First-principles data

HSE run on (10-10)-oriented CoRh surface [P-3m1, No. 164], slab thickness = 6.8 Å (remark: doubtful: the cells may be in different spin or electronic states, so their differences needn't come from the stated change) finished: average DOS within approximately ±0.2 eV of the Fermi level = 0.432 states/eV per atom, spin polarisation near the Fermi level = -17.01 %, largest local magnetic moment (spin contribution) = 2.233 Bohr magnetons
GGA-PBEsol run on W3Ta2 [R-3m, No. 166] finished: average DOS within approximately ±0.2 eV of the Fermi level = 0.404 states/eV per atom
r2SCAN+SOC run on Heusler Pd2MgSb finished: average DOS within approximately ±0.2 eV of the Fermi level = 0.303 states/eV per atom, average electron speed at the Fermi level = 8.494 10⁵ m/s
r²SCAN run on (10-10)-oriented Sn2Al3RhLa3 surface [P-62m, No. 189], slab thickness = 6.4 Å finished: average DOS within approximately ±0.2 eV of the Fermi level = 0.796 states/eV per atom
r2SCAN+SOC run on BiSnInMg [P4mm, No. 99] finished: average DOS within approximately ±0.2 eV of the Fermi level = 0.409 states/eV per atom
HSE run on (001)-oriented Ga3La surface [C2/m, No. 12], slab thickness = 20.8 Å finished: average DOS within approximately ±0.2 eV of the Fermi level = 0.227 states/eV per atom
N12 run on (11-20)-oriented PtLaAs surface [P-6m2, No. 187], slab thickness = 10.8 Å finished: average DOS within approximately ±0.2 eV of the Fermi level = 0.429 states/eV per atom
HSE run on ZrMoSi [Pnma], (001) surface, 12.3 Å film finished: average DOS within approximately ±0.2 eV of the Fermi level = 0.459 states/eV per atom
GGA-PBEsol run on (11-20)-oriented YCaSeS surface [R3m, No. 160], slab thickness = 4.0 Å finished: average DOS within approximately ±0.2 eV of the Fermi level = 0.791 states/eV per atom
r²SCAN run on TbCo2B2 [I4/mmm] (remark: not the ground state) finished: average DOS within approximately ±0.2 eV of the Fermi level = 0.990 states/eV per atom, spin polarisation near the Fermi level = -66.40 %, largest local magnetic moment (spin contribution) = 5.903 Bohr magnetons
GGA-PBEsol run on VNi2Ge, (010) film, about 8 Å thick (on the ordered crystal's own axes), with Co for the outermost Ni finished: average DOS within approximately ±0.2 eV of the Fermi level = 0.991 states/eV per atom
GGA-PBEsol run on (001)-oriented Y3Ge2Si2 surface [C2/m, No. 12], slab thickness = 20.0 Å finished: average DOS within approximately ±0.2 eV of the Fermi level = 0.477 states/eV per atom